Computed values

When an ordered monolayer of the carboxylic acid C8H8O2 (R-COOH → RCOO* + ½ H2, R = benzyl) on bare (110) surface of RuAl (3.19 molecules per nm², 2 per cell) is calculated with optB88-vdW on rev-vdW-DF2 geometries (remark: not checked against measurements; r2SCAN+rVV10's magnetism here may be an artefact; a ring has leant over, and binds through its carbons), the reaction energy per molecule (from the uncoated surface and the gas, negative if favourable) is -2.06 eV.

When an ordered monolayer of C6H6O (R-OH → RO* + ½ H2, R = phenyl) on clean Al(111) (3.63 molecules per nm², 1 per cell) is calculated with r2SCAN+rVV10 on rev-vdW-DF2 geometries (remark: not checked against measurements; a thicker slab binds a little more weakly), the reaction energy per molecule (from the uncoated surface and the gas, negative if favourable) is -1.32 eV.

When an ordered monolayer of the thiol C18H38S (R-SH → RS* + ½ H2, R = octadecyl) on clean Ru(0001) (3.97 molecules per nm², 1 per cell) is calculated with rev-vdW-DF2 (remark: not checked against measurements), the reaction energy per molecule (from the uncoated surface and the gas, negative if favourable) is -3.64 eV, the reaction energy per area (from the uncoated surface and the gas, negative if favourable) is -14.5 eV/nm² and the work function of the uncoated surface is 5.39 eV.

We ran rev-vdW-DF2 on an ordered monolayer of the phosphonic acid C11H26NO3P (R-PO(OH)2 → RPO3H* + ½ H2, R = 11-aminoundecyl) on bare Ag(111) (3.97 molecules per nm², 2 per cell) (remark: not checked against measurements) and found that its reaction energy per molecule (from the uncoated surface and the gas, negative if favourable) is -2.05 eV, its reaction energy per area (from the uncoated surface and the gas, negative if favourable) is -8.1 eV/nm² and its work function of the uncoated surface is 4.80 eV.

When an ordered monolayer of the silanetriol C6H7F9O3Si (O-H* + R-Si(OH)3 → O-Si(OH)2R* + H2O, R = 1H,1H,2H,2H-perfluorohexyl) on β-Si<sub>3</sub>N<sub>4</sub>(0001) surface bearing 6.0 OH and 6.0 NH per square nanometer (2 molecules per nm², 1 per cell) is calculated with optB88-vdW on rev-vdW-DF2 geometries (remark: not checked against measurements; the silanes aren't cross-linked; the uncoated surface has a lower, rebuilt form), the reaction energy per molecule (from the uncoated surface and the gas, negative if favourable) is -1.44 eV.

When an ordered monolayer of the thiol C4H10S (R-SH → RS* + H*, R = butyl, H* on a surface anion) on pristine (0001) surface of hexagonal La<sub>2</sub>O<sub>3</sub> (3.74 molecules per nm², 2 per cell) is calculated with r2SCAN+rVV10 on rev-vdW-DF2 geometries (remark: not checked against measurements; includes a rearrangement of the surface), the reaction energy per molecule (from the uncoated surface and the gas, negative if favourable) is -1.85 eV.

When an ordered monolayer of the silanetriol C12H28O3Si (O-H* + R-Si(OH)3 → O-Si(OH)2R* + H2O, R = dodecyl) on hydroxylated m-HfO<sub>2</sub>(-111) surface, 2.3 terminal OH groups and 2.3 bridging OH groups per nm² (2.29 molecules per nm², 1 per cell) is calculated with rev-vdW-DF2 (remark: not checked against measurements; the silanes aren't cross-linked; protons moved, so the layer isn't quite the equation's product; includes a rearrangement of the surface), the reaction energy per molecule (from the uncoated surface and the gas, negative if favourable) is -2.47 eV and the reaction energy per area (from the uncoated surface and the gas, negative if favourable) is -5.6 eV/nm².

When an ordered monolayer of the sulfonic acid C10H5F17O3S (R-SO3H → RSO3* + H*, R = 1H,1H,2H,2H-perfluorodecyl, H* on a surface anion) on uncoated rutile-phase SnO<sub>2</sub>(110) (2.33 molecules per nm², 1 per cell) is calculated with optB88-vdW on rev-vdW-DF2 geometries (remark: not checked against measurements; sensitive to the slab's thickness), the reaction energy per molecule (from the uncoated surface and the gas, negative if favourable) is -4.25 eV.

We ran rev-vdW-DF2 on an ordered monolayer of the carboxylic acid C13H10O2 (R-COOH → RCOO* + ½ H2, R = biphenyl-4-yl) on clean Cu(100) (4.51 molecules per nm², 2 per cell) (remark: not checked against measurements) and found that its reaction energy per molecule (from the uncoated surface and the gas, negative if favourable) is -1.61 eV, its reaction energy per area (from the uncoated surface and the gas, negative if favourable) is -7.3 eV/nm² and its work function of the uncoated surface is 4.81 eV.

We ran r2SCAN+rVV10 on rev-vdW-DF2 geometries on an ordered monolayer of the carboxylic acid C12H24O2 (R-COOH → RCOO* + ½ H2, R = undecyl) on clean Ta(110) (4.35 molecules per nm², 1 per cell) (remark: not checked against measurements; a carboxylate has bent over, and binds through its carbon too) and found that its reaction energy per molecule (from the uncoated surface and the gas, negative if favourable) is -4.54 eV.

We ran BEEF-vdW on rev-vdW-DF2 geometries on an ordered monolayer of the phosphonic acid C18H39O3P (R-PO(OH)2 → RPO3H* + ½ H2, R = octadecyl) on clean Pd(111) (5.09 molecules per nm², 1 per cell) (remark: not checked against measurements; r2SCAN+rVV10's magnetism here may be an artefact) and found that its reaction energy per molecule (from the uncoated surface and the gas, negative if favourable) is -1.06 eV and its work function of the uncoated surface is 5.48 eV.

We ran rev-vdW-DF2 on an ordered monolayer of the carboxylic acid C3H6O2 (R-COOH → RCOO* + ½ H2, R = ethyl) on bare Ir(111) (3.93 molecules per nm², 1 per cell) (remark: not checked against measurements; a thicker slab probably binds a little more strongly) and found that its reaction energy per molecule (from the uncoated surface and the gas, negative if favourable) is -0.91 eV and its reaction energy per area (from the uncoated surface and the gas, negative if favourable) is -3.6 eV/nm².

We ran rev-vdW-DF2 on an ordered monolayer of the amine C6H7N (R-NH2 → RNH2*, R = phenyl) on clean Rh(111) (4.6 molecules per nm², 2 per cell) (remark: not checked against measurements; not every molecule is bonded to the surface) and found that its reaction energy per molecule (from the uncoated surface and the gas, negative if favourable) is -1.10 eV and its reaction energy per area (from the uncoated surface and the gas, negative if favourable) is -5.1 eV/nm².

When an ordered monolayer of the carboxylic acid C13H10O2 (R-COOH → RCOO* + ½ H2, R = biphenyl-4-yl) on bare Pt(111) (4.28 molecules per nm², 2 per cell) is calculated with BEEF-vdW on rev-vdW-DF2 geometries (remark: not checked against measurements), the reaction energy per molecule (from the uncoated surface and the gas, negative if favourable) is -0.38 eV and the work function of the uncoated surface is 5.92 eV.

We ran r2SCAN+rVV10 on rev-vdW-DF2 geometries on an ordered monolayer of the amine C8H19N (R-NH2 → RNH2*, R = octyl) on bare Ti(0001) (4.49 molecules per nm², 1 per cell) (remark: not checked against measurements; r2SCAN+rVV10's magnetism here may be an artefact; without spin, though the layer may be magnetic) and found that its reaction energy per molecule (from the uncoated surface and the gas, negative if favourable) is -1.82 eV.

When an ordered monolayer of the carboxylic acid C13H26O2 (R-COOH → RCOO* + ½ H2, R = dodecyl) on bare (100) surface of TiC (5.36 molecules per nm², 1 per cell) is calculated with optB88-vdW on rev-vdW-DF2 geometries (remark: not checked against measurements), the reaction energy per molecule (from the uncoated surface and the gas, negative if favourable) is -2.46 eV.

We ran rev-vdW-DF2 on an ordered monolayer of the phosphonic acid C18H39O3P (R-PO(OH)2 → RPO3H* + H*, R = octadecyl, H* on a surface anion) on bare tetragonal SrTiO3(001), SrO-ended (4.95 molecules per nm², 3 per cell) (remark: not checked against measurements) and found that its reaction energy per molecule (from the uncoated surface and the gas, negative if favourable) is -4.17 eV and its reaction energy per area (from the uncoated surface and the gas, negative if favourable) is -20.7 eV/nm².

When an ordered monolayer of the thiol C2H6S (R-SH → RS* + ½ H2, R = ethyl) on bare (110) surface of NiAl (4.33 molecules per nm², 1 per cell) is calculated with optB88-vdW on rev-vdW-DF2 geometries (remark: not checked against measurements), the reaction energy per molecule (from the uncoated surface and the gas, negative if favourable) is -1.26 eV.

We ran BEEF-vdW on rev-vdW-DF2 geometries on an ordered monolayer of the carboxylic acid C7H6O2 (R-COOH → RCOO* + H*, R = phenyl, H* on a surface anion) on bare Ga<sub>2</sub>O<sub>3</sub>(010) in its β phase (2.91 molecules per nm², 2 per cell) (remark: not checked against measurements; the uncoated surface has a lower, rebuilt form) and found that its reaction energy per molecule (from the uncoated surface and the gas, negative if favourable) is -2.49 eV.

We ran r2SCAN+rVV10 on rev-vdW-DF2 geometries on an ordered monolayer of the phosphonic acid C6H7O3P (R-PO(OH)2 → RPO3H* + ½ H2, R = phenyl) on Ta-terminated (0001) face of θ-TaN (3.36 molecules per nm², 1 per cell) (remark: not checked against measurements; the uncoated surface has a lower, rebuilt form; a packing that reacted further is lower, so the layer may not last) and found that its reaction energy per molecule (from the uncoated surface and the gas, negative if favourable) is -3.39 eV.

When an ordered monolayer of the alkene C6H12 (C-H* + R-CH=CH2 → C-CH2CH2R*, R = butyl) on diamond(111) fully terminated by H, one H per top-layer C atom (3.65 molecules per nm², 1 per cell) is calculated with rev-vdW-DF2 (remark: not checked against measurements), the reaction energy per molecule (from the uncoated surface and the gas, negative if favourable) is -0.60 eV and the reaction energy per area (from the uncoated surface and the gas, negative if favourable) is -2.2 eV/nm².

We ran rev-vdW-DF2 on an ordered monolayer of the alkyne C8H6 (R-C≡CH → RCC* + ½ H2, R = phenyl) on clean Au(111) (3.92 molecules per nm², 2 per cell) (remark: not checked against measurements; without the herringbone reconstruction) and found that its reaction energy per molecule (from the uncoated surface and the gas, negative if favourable) is -0.20 eV, its reaction energy per area (from the uncoated surface and the gas, negative if favourable) is -0.8 eV/nm² and its work function of the uncoated surface is 5.49 eV.

We ran BEEF-vdW on rev-vdW-DF2 geometries on an ordered monolayer of the carboxylic acid C12H24O2 (R-COOH → RCOO* + H*, R = undecyl, H* on a surface anion) on unpassivated (10-10) face of wurtzite ZnO (3.98 molecules per nm², 2 per cell) (remark: not checked against measurements) and found that its reaction energy per molecule (from the uncoated surface and the gas, negative if favourable) is -2.59 eV.

We ran r2SCAN+rVV10 on rev-vdW-DF2 geometries on an ordered monolayer of the carboxylic acid C12H22O2 (R-COOH → RCOO* + ½ H2, R = undec-10-enyl) on bare Co(0001) (3.81 molecules per nm², 1 per cell) (remark: not checked against measurements) and found that its reaction energy per molecule (from the uncoated surface and the gas, negative if favourable) is -1.93 eV and its work function of the uncoated surface is 5.12 eV.

We ran optB88-vdW on rev-vdW-DF2 geometries on an ordered monolayer of the alkyne C8H6 (Ge-H* + R-C≡CH → Ge-CH=CHR*, R = phenyl) on Ge(111), with one H on each top Ge atom (4.81 molecules per nm², 2 per cell) (remark: not checked against measurements) and found that its reaction energy per molecule (from the uncoated surface and the gas, negative if favourable) is -2.37 eV.

When an ordered monolayer of the aminosilane C14H16F17NSi (O-H* + R-SiMe2(NMe2) → O-SiMe2R* + HNMe2, R = 1H,1H,2H,2H-perfluorodecyl) on 4H-SiC(0001), with one OH on each top Si atom (2.44 molecules per nm², 1 per cell) is calculated with BEEF-vdW on rev-vdW-DF2 geometries (remark: not checked against measurements; on the hexagonally stacked one of this polytype's two terraces), the reaction energy per molecule (from the uncoated surface and the gas, negative if favourable) is -0.67 eV.

We ran BEEF-vdW on rev-vdW-DF2 geometries on an ordered monolayer of the aminosilane C10H12F5NSi (O-H* + R-SiMe2(NMe2) → O-SiMe2R* + HNMe2, R = pentafluorophenyl) on α-quartz SiO2(0001) with 9.7 geminal silanols per nm² (3.25 molecules per nm², 2 per cell) (remark: not checked against measurements; includes a rearrangement of the surface) and found that its reaction energy per molecule (from the uncoated surface and the gas, negative if favourable) is 0.14 eV.

We ran r2SCAN+rVV10 on rev-vdW-DF2 geometries on an ordered monolayer of the phosphonic acid C11H26NO3P (R-PO(OH)2 → RPO3H* + H*, R = 11-aminoundecyl, H* on a surface anion) on uncoated rutile-phase TiO<sub>2</sub>(110) (5.23 molecules per nm², 2 per cell) (remark: not checked against measurements; sensitive to the slab's thickness; not every molecule is bonded to the surface; protons moved, so the layer isn't quite the equation's product) and found that its reaction energy per molecule (from the uncoated surface and the gas, negative if favourable) is -3.05 eV.

We ran rev-vdW-DF2 on an ordered monolayer of the thiol C12H23F3S (R-SH → RS* + ½ H2, R = 12,12,12-trifluorododecyl) on bare TiN(100) (3.2 molecules per nm², 2 per cell) (remark: not checked against measurements) and found that its reaction energy per molecule (from the uncoated surface and the gas, negative if favourable) is -2.10 eV, its reaction energy per area (from the uncoated surface and the gas, negative if favourable) is -6.7 eV/nm² and its work function of the uncoated surface is 3.18 eV.

We ran r2SCAN+rVV10 on rev-vdW-DF2 geometries on an ordered monolayer of the thiol C12H26S (R-SH → RS* + ½ H2, R = dodecyl) on bare ZrN(100) (4.77 molecules per nm², 1 per cell) (remark: not checked against measurements) and found that its reaction energy per molecule (from the uncoated surface and the gas, negative if favourable) is -2.97 eV and its work function of the uncoated surface is 2.28 eV.

We ran BEEF-vdW on rev-vdW-DF2 geometries on an ordered monolayer of the carboxylic acid C11H5F17O2 (R-COOH → RCOO* + ½ H2, R = 1H,1H,2H,2H-perfluorodecyl) on bare WC(0001), ending in W (3.42 molecules per nm², 1 per cell) (remark: not checked against measurements; a carboxylate has bent over, and binds through its carbon too) and found that its reaction energy per molecule (from the uncoated surface and the gas, negative if favourable) is -2.03 eV.

When an ordered monolayer of the carboxylic acid C13H10O2 (R-COOH → RCOO* + ½ H2, R = biphenyl-4-yl) on clean Ni(111) (3.85 molecules per nm², 2 per cell) is calculated with optB88-vdW on rev-vdW-DF2 geometries (remark: not checked against measurements), the reaction energy per molecule (from the uncoated surface and the gas, negative if favourable) is -1.89 eV.